{"formula": "Ta3Nb2Ru3", "sg": "Cmmm", "xc": "PET-OMat-S (machine-learned potential)", "formation enthalpy [eV per atom]": -0.2}
{"formula": "GeSi₆C₆Sn", "sg": "R3m, #160", "xc": "optB88-vdW", "formation enthalpy [eV per atom]": 0.2}
{"formula": "MgYPd₅AsP", "sg": "P4mm, #99", "xc": "DFT-HSE06", "remark": "doubtful: it includes the strain energy of another functional's geometry", "formation enthalpy [eV per atom]": -1.0}
{"formula": "Ti2CrRuN4", "sg": "P3m1", "xc": "SevenNet-0 (machine-learned potential)", "formation enthalpy [eV per atom]": -0.7}
{"formula": "AuSn₂Bi", "sg": "P2₁/m, #11", "xc": "DFT-r2SCAN", "remark": "doubtful: it includes the strain energy of another functional's geometry", "formation enthalpy [eV per atom]": 0.1}
{"formula": "Ta₃SiC", "sg": "Cmcm, #63", "xc": "SOGGA11", "formation enthalpy [eV per atom]": -0.7}
{"formula": "MnCo₅Tl₆", "sg": "Cmmm, #65", "xc": "DFT-r2SCAN", "remark": "doubtful: it relaxed to a cell whose proportions differ from the given one's by over 8%", "formation enthalpy [eV per atom]": 0.6}
{"formula": "Ba2CdSb2", "sg": "Cmc21", "xc": "SevenNet-l3i5 (machine-learned potential)", "formation enthalpy [eV per atom]": -0.9}
{"formula": "Ge₄SeTe₃", "sg": "Pm, #6", "xc": "DFT-HSE06", "formation enthalpy [eV per atom]": -0.1}
{"formula": "Au₂InGaS₄", "sg": "P222₁, #17", "xc": "DFT-r2SCAN", "remark": "doubtful: it includes the strain energy of another functional's geometry", "formation enthalpy [eV per atom]": -0.4}
{"formula": "Sc₃CoAl₃Ge₂", "sg": "P6̄2m, #189", "xc": "DFT-HSE06", "formation enthalpy [eV per atom]": -0.8}
{"formula": "V₃Mo₅", "sg": "Im3̄m, #229", "xc": "DFT-r2SCAN", "formation enthalpy [eV per atom]": -0.1}
{"formula": "Nb₂AlGa", "sg": "P2/c, #13", "xc": "DFT-r2SCAN", "formation enthalpy [eV per atom]": -0.3}
{"formula": "Sc₅Sb₄Se", "sg": "I4/m, #87", "xc": "DFT-PBEsol", "formation enthalpy [eV per atom]": -1.1}
{"formula": "Pb₄SSeTe₂", "sg": "I4/mmm, #139", "xc": "PET-OMAD-S (machine-learned potential)", "formation enthalpy [eV per atom]": -0.4}
{"formula": "RbAuF₆", "sg": "R3̄, #148", "xc": "DFT-HSE06", "formation enthalpy [eV per atom]": -1.5}
{"formula": "Zr₂Ti₂C₃N", "sg": "R3̄m, #166", "xc": "SevenNet-l3i5 (machine-learned potential)", "formation enthalpy [eV per atom]": -1.1}
{"formula": "Rb₂CuNiCl₆", "sg": "P3̄m1, #164", "xc": "DFT (LDA)", "remark": "doubtful: it includes the strain energy of another functional's geometry", "formation enthalpy [eV per atom]": -1.3}
{"formula": "SbAlBr₆", "sg": "C2/m, #12", "xc": "PBEsol+D3", "remark": "doubtful: it includes the strain energy of another functional's geometry", "formation enthalpy [eV per atom]": -1.1}
{"formula": "Cs₄MoS₄", "sg": "P4̄3m, #215", "xc": "DFT-PBEsol", "formation enthalpy [eV per atom]": -0.9}
{"formula": "Zr₇TiSi₈", "sg": "Cm, #8", "xc": "TM", "remark": "doubtful: it includes the strain energy of another functional's geometry", "formation enthalpy [eV per atom]": -1.1}
{"formula": "Ti₃MoIr₄", "sg": "R3̄m, #166", "xc": "MACE-MPA-0 (machine-learned potential)", "formation enthalpy [eV per atom]": -0.6}
{"formula": "ZnNi₅", "sg": "P6̄2m, #189", "xc": "DFT (LDA)", "remark": "doubtful: it includes the strain energy of another functional's geometry", "formation enthalpy [eV per atom]": -0.1}
{"formula": "Pb₄SnS₃Se₂", "sg": "I4/mmm, #139", "xc": "LAK", "remark": "doubtful: it includes the strain energy of another functional's geometry", "formation enthalpy [eV per atom]": -0.6}
{"formula": "Zr5Bi4", "sg": "P63/mcm", "xc": "DFT-PBEsol", "formation enthalpy [eV per atom]": -0.4}
{"formula": "Cs2KInF4", "sg": "Cm", "xc": "DFT-PBEsol", "formation enthalpy [eV per atom]": -2.4}
{"formula": "RbInAs", "sg": "C2/m, #12", "xc": "DFT-PBEsol", "formation enthalpy [eV per atom]": -0.4}
{"formula": "Ag₄In₂SnSb", "sg": "Pm, #6", "xc": "DFT-r2SCAN", "formation enthalpy [eV per atom]": 0.1}
{"formula": "Ti₃SiGe", "sg": "Cmcm, #63", "xc": "DFT (LDA)", "formation enthalpy [eV per atom]": -0.5}
{"formula": "Sc₂Sn₃N₄", "sg": "P3̄m1, #164", "xc": "DFT-HSE06", "remark": "doubtful: it includes the strain energy of another functional's geometry", "formation enthalpy [eV per atom]": -0.6}
{"formula": "Ba₂Mg₄Cu₂ZnCd", "sg": "P4mm, #99", "xc": "AM05", "remark": "doubtful: it includes the strain energy of another functional's geometry", "formation enthalpy [eV per atom]": -0.1}
{"formula": "Ta2CoCuAl4", "sg": "R-3m", "xc": "SevenNet-0 (machine-learned potential)", "formation enthalpy [eV per atom]": -0.1}